First-principles data

We ran r2SCAN meta-GGA on the (110) surface of La2OSe2 in Cmc21 (12.0 Å film) and found that its surface energy is 0.90 J m⁻².
We ran HSE06 hybrid DFT on the (010) surface of In5Cl3I2 in C2/m (4.8 Å film) and found that its surface energy is 0.05 J m⁻².
When a (010) slab of Pb<sub>3</sub>SSe<sub>2</sub> in P2<sub>1</sub>/m (8.5 Å slab) is calculated with LDA (VWN) (remark: doubtful: it includes the strain energy of another functional's geometry), the surface energy is 0.45 J m⁻².
We ran r2SCAN meta-GGA on a (010) slab of Cs<sub>2</sub>HPbSb in P2<sub>1</sub>/m (13.9 Å slab) and found that its surface energy is 0.31 J m⁻².
When the (001) surface of RuSe2 in Pa-3 (6.0 Å film) is calculated with AM05 (remark: doubtful: it includes the strain energy of another functional's geometry), the surface energy is 1.09 J m⁻².
We ran DFT (PBEsol) on a (110) slab of K<sub>2</sub>PRb in Fm-3m (11.2 Å slab) and found that its surface energy is 0.27 J m⁻².
We ran DFT (PBEsol) on the (100) surface of ZrMo4 in I4/m (10.7 Å film) and found that its surface energy is 2.82 J m⁻².
We ran PET-OMAD-S (machine-learned potential) on a (010) slab of Ag<sub>2</sub>S<sub>2</sub>SeTe in Cmc2<sub>1</sub> (12.6 Å slab) and found that its surface energy is 0.06 J m⁻².
We ran DFT (PBEsol) on a (110) slab of Co<sub>2</sub>Hf<sub>3</sub>Zr in Pmc2<sub>1</sub> (7.6 Å slab) and found that its surface energy is 2.23 J m⁻².
When a (110) slab of lead diselenide in Pa-3 (10.1 Å slab) is calculated with HSE12 (remark: doubtful: it includes the strain energy of another functional's geometry), the surface energy is 0.30 J m⁻².
We ran DFT (PBEsol) on the (11-20) surface of Co3Zn in P-6m2 (3.8 Å film) and found that its surface energy is 2.43 J m⁻².
When a (110) slab of CHfNTi in P4/mmm (6.6 Å slab) is calculated with PET-OMat-S (machine-learned potential), the surface energy is 1.40 J m⁻².
We ran HSE06 hybrid DFT on a (101) slab of B<sub>2</sub>FeMn<sub>2</sub> in P4/mbm (9.0 Å slab) (remark: doubtful: it includes the strain energy of another functional's geometry) and found that its surface energy is 2.73 J m⁻².
We ran DFT (PBEsol) on the (110) surface of Rh2NiAl3 in P4/mmm (8.4 Å film) and found that its surface energy is 1.92 J m⁻².
We ran PET-OMat-S (machine-learned potential) on a (11-20) slab of CoCuSn<sub>2</sub> in P-6m2 (10.0 Å slab) and found that its surface energy is 1.02 J m⁻².
When a (11-20) slab of Br<sub>2</sub>CaHg in R-3m (8.3 Å slab) is calculated with PET-OMat-S (machine-learned potential), the surface energy is 0.16 J m⁻².
When a (100) slab of Cu<sub>3</sub>Ni<sub>4</sub>Ti in I4/mmm (9.1 Å slab) is calculated with PET-OMat-S (machine-learned potential), the surface energy is 2.05 J m⁻².
When a (101) slab of beta-silver cadmium iodide in I-42m (11.3 Å slab) is calculated with r2SCAN+SOC (remark: doubtful: it includes the strain energy of another functional's geometry), the surface energy is 0.10 J m⁻².
When the (100) surface of LaNi2BiSb in P4/nmm (9.1 Å film) is calculated with DFT (PBEsol), the surface energy is 0.85 J m⁻².
We ran HSE06 hybrid DFT on a (001) slab of Ag<sub>2</sub>Ba<sub>2</sub>S<sub>2</sub>Se in C2/m (17.8 Å slab) and found that its surface energy is 0.27 J m⁻².
When a (110) slab of Ca<sub>5</sub>Mg<sub>4</sub>Sr in P4/mmm (11.1 Å slab) is calculated with DFT (PBEsol), the surface energy is 0.58 J m⁻².
When a (010) slab of Co<sub>5</sub>Ni<sub>6</sub>Pd in Cmmm (10.4 Å slab) is calculated with DFT (PBEsol), the surface energy is 2.93 J m⁻².
We ran r2SCAN meta-GGA on a (11-20) slab of Co<sub>2</sub>NiPd in P-6m2 (3.8 Å slab) and found that its surface energy is 2.10 J m⁻².
When a (10-10) slab of Br<sub>3</sub>FrRb<sub>2</sub> in P-3m1 (8.6 Å slab) is calculated with HSE06 hybrid DFT, the surface energy is 0.27 J m⁻².
When a (100) slab of Ge<sub>2</sub>PdRuSr in I-4m2 (8.4 Å slab) is calculated with PET-MAD-S 1.6 (machine-learned potential), the surface energy is 1.26 J m⁻².
When the (11-20) surface plane of Rb2KAt3 in P-3m1 (7.8 Å thick) is calculated with PET-MAD-S 1.6 (machine-learned potential), the surface energy is 0.17 J m⁻².
When a (110) slab of LaN<sub>2</sub> in Fm-3m (8.1 Å slab) is calculated with DFT-LDA (remark: doubtful: it includes the strain energy of another functional's geometry), the surface energy is -2.08 J m⁻².
When a (10-10) slab of AlIrTh in P-62m (12.3 Å slab) is calculated with SevenNet-0 (machine-learned potential), the surface energy is 1.04 J m⁻².
When a (101) slab of MoNb<sub>5</sub>W<sub>4</sub> in P4/mmm (12.6 Å slab) is calculated with r2SCAN meta-GGA, the surface energy is 3.35 J m⁻².
We ran BEEF-vdW on a (010) slab of CaGaRhY in Amm2 (8.1 Å slab) (remark: doubtful: it includes the strain energy of another functional's geometry) and found that its surface energy is 0.91 J m⁻².
When the (110) surface of Zr2PdGa in P4/mmm (6.4 Å film) is calculated with HSE06 hybrid DFT (remark: doubtful: it includes the strain energy of another functional's geometry), the surface energy is 1.57 J m⁻².
We ran DFT-LDA on the (010) surface of BaZnIn in C2/m (10.0 Å film) (remark: doubtful: it includes the strain energy of another functional's geometry) and found that its surface energy is 0.88 J m⁻².